CaPt4Si2 (P42/mnm), Na substituting for Ca, 1 in 4
functional: r²SCAN
D(E) averaged from about 0.4 eV below to about 0.4 eV above EF: 0.386 states/eV per atom

hexagonal cobalt germanide Co7Ge4 (P-6m2, hexagonal), neutral native Co interstitial (Co_i), 33-atom cell
functional: PBEsol
remark: doubtful
D(E) averaged from about 0.4 eV below to about 0.4 eV above EF: 1.199 states/eV per atom
spin polarization ratio near the Fermi energy: -10.00 %
net magnetic moment of the simulation cell (spin only): 3.715 μB
maximum spin magnetic moment on a single atom: 0.757 μB

tetragonal intermetallic Mg5Au3 (I4/mcm, tetragonal)
functional: PBEsol+D3(BJ)
D(E) averaged from about 0.4 eV below to about 0.4 eV above EF: 0.263 states/eV per atom

trigonal Ta2MoSi2C5 (P3m1, trigonal)
functional: WC
D(E) averaged from about 0.4 eV below to about 0.4 eV above EF: 0.424 states/eV per atom

Cu2Ag3PdSn2 (Pm)
functional: BLYP
D(E) averaged from about 0.4 eV below to about 0.4 eV above EF: 0.314 states/eV per atom

Ba2Au3Sn4Bi (P-4m2), neutral Ba vacancy, 30-atom cell
functional: HISS
D(E) averaged from about 0.4 eV below to about 0.4 eV above EF: 0.322 states/eV per atom

tetragonal strontium iridium nitride Sr2IrN2 (I4/mmm, tetragonal)
functional: HSE06
D(E) averaged from about 0.4 eV below to about 0.4 eV above EF: 0.470 states/eV per atom

tetragonal intermetallic Sc2Ga8Al (P4/mmm, tetragonal), neutral Al-on-Ga antisite (AlGa) (site 3 of 3), 44-atom cell
functional: HSE06
D(E) averaged from about 0.4 eV below to about 0.4 eV above EF: 0.299 states/eV per atom

tetragonal calcium nickel gallium germanide Ca2Ni3GaGe4 (P-4m2, tetragonal)
functional: vdW-DF3-opt2
D(E) averaged from about 0.4 eV below to about 0.4 eV above EF: 0.461 states/eV per atom

tetragonal manganese iron boride Mn2FeB2 (P4/mbm, tetragonal)
functional: TM
D(E) averaged from about 0.4 eV below to about 0.4 eV above EF: 0.672 states/eV per atom
spin polarization ratio near the Fermi energy: 24.78 %
maximum spin magnetic moment on a single atom: 1.839 μB

Y2SiS (I41/amd)
functional: WC
D(E) averaged from about 0.4 eV below to about 0.4 eV above EF: 0.288 states/eV per atom

Ba3Ti2O6 (I4/mmm), Sn substituting for Ti, 1 in 6
functional: vdW-DF2
remark: doubtful: the average over energy may be far from the value at the Fermi level itself, and can even change the other way
D(E) averaged from about 0.4 eV below to about 0.4 eV above EF: 0.406 states/eV per atom

Ni2GaS3 (Cc)
functional: PBEsol
D(E) averaged from about 0.4 eV below to about 0.4 eV above EF: 0.754 states/eV per atom
G_Hill: 22.30 GPa
VRH Young's modulus: 62.48 GPa
Poisson's ratio νH in the Hill approximation: 0.401
vL (polycrystal): 5.348 km/s
transverse sound velocity vt of the polycrystalline aggregate: 2.176 km/s

cubic intermetallic V3Fe (Pm-3n, cubic), Cr atom occupying a Fe lattice site (Cr_Fe), 1 in 8
functional: HSE06
D(E) averaged from about 0.4 eV below to about 0.4 eV above EF: 0.579 states/eV per atom

cubic Sr4SbTe3 (Pm-3m, cubic)
functional: OFR2
D(E) averaged from about 0.4 eV below to about 0.4 eV above EF: 0.524 states/eV per atom

Y8Si3PTe4 (R-3m)
functional: LDA
D(E) averaged from about 0.4 eV below to about 0.4 eV above EF: 0.240 states/eV per atom

monoclinic hafnium molybdenum platinum silicide HfMoPt4Si6 (Pm, monoclinic), neutral O interstitial (O_i), 24-atom cell
functional: HSE06
D(E) averaged from about 0.4 eV below to about 0.4 eV above EF: 0.166 states/eV per atom

Hf2TlC MAX phase, B atom occupying a C lattice site (BC), 1 in 8
functional: HSE06
D(E) averaged from about 0.4 eV below to about 0.4 eV above EF: 0.228 states/eV per atom

monoclinic HfZr3SeTe7 (Pm, monoclinic), Bi atom occupying a Te lattice site (BiTe) (site 5 of 7), 1 in 14
functional: optB88-vdW
D(E) averaged from about 0.4 eV below to about 0.4 eV above EF: 0.333 states/eV per atom

rocksalt indium(III) phosphide
functional: rVV10
D(E) averaged from about 0.4 eV below to about 0.4 eV above EF: 0.524 states/eV per atom

cubic intermetallic FeCoNiAl (F-43m, cubic), neutral Al-on-Ni antisite (AlNi), 32-atom cell
functional: rMS-RPBEl
D(E) averaged from about 0.4 eV below to about 0.4 eV above EF: 0.720 states/eV per atom
spin polarization ratio near the Fermi energy: -56.76 %
net magnetic moment of the simulation cell (spin only): 39.16 μB
maximum spin magnetic moment on a single atom: 2.971 μB

hexagonal intermetallic Mg15Y (P-6m2, hexagonal), Li atom occupying a Mg lattice site (LiMg) (site 5 of 5), 1 in 30
functional: rev-vdW-DF2
D(E) averaged from about 0.4 eV below to about 0.4 eV above EF: 0.448 states/eV per atom

Fe2PtPdSi2 (P4mm), Ru substituting for Fe, 1 in 8
functional: r²SCAN
D(E) averaged from about 0.4 eV below to about 0.4 eV above EF: 0.467 states/eV per atom
spin polarization ratio near the Fermi energy: -59.78 %
net magnetic moment of the simulation cell (spin only): 15.63 μB
maximum spin magnetic moment on a single atom: 2.501 μB

monoclinic intermetallic BaCaAu2In2 (C2/m, monoclinic)
functional: PBEsol
D(E) averaged from about 0.4 eV below to about 0.4 eV above EF: 0.652 states/eV per atom

LuB2C (Pbam)
functional: rev-vdW-DF2
D(E) averaged from about 0.4 eV below to about 0.4 eV above EF: 0.187 states/eV per atom

orthorhombic Si4C (Imm2, orthorhombic), As atom occupying a Si lattice site (AsSi) (site 2 of 5), 1 in 40
functional: HSE12s
D(E) averaged from about 0.4 eV below to about 0.4 eV above EF: 0.077 states/eV per atom

rhombohedral intermetallic Ru6NiAl7 (R-3, rhombohedral), Hg atom occupying an Al lattice site (HgAl) (next to 2 Ni and 6 Ru), 1 in 14
functional: r²SCAN
D(E) averaged from about 0.4 eV below to about 0.4 eV above EF: 0.633 states/eV per atom

monoclinic Y4AuAsSe2 (P2/m, monoclinic)
functional: PBEsol
D(E) averaged from about 0.4 eV below to about 0.4 eV above EF: 0.516 states/eV per atom

Ag4Cu (C2/m), neutral N interstitial, 30-atom cell
functional: r²SCAN
D(E) averaged from about 0.4 eV below to about 0.4 eV above EF: 0.257 states/eV per atom

CaGa2Sn (Pnma)
functional: vdW-DF2
D(E) averaged from about 0.4 eV below to about 0.4 eV above EF: 0.282 states/eV per atom

L12 Pt3Sn (Pm-3m), In substituting for Pt, 1 in 24
functional: r²SCAN
D(E) averaged from about 0.4 eV below to about 0.4 eV above EF: 0.348 states/eV per atom

cubic perovskite BaNbO3 (Pm-3m), Y substituting for Ba, 1 in 8
functional: optB88-vdW
remark: doubtful
D(E) averaged from about 0.4 eV below to about 0.4 eV above EF: 0.301 states/eV per atom